DFT results

Compound  Symmetry  Functional  Formation enthalpy [eV per atom]
Mn3NiZnAl  P3m1  r²SCAN  -0.2
KBH4S4  Cc  r²SCAN  -0.5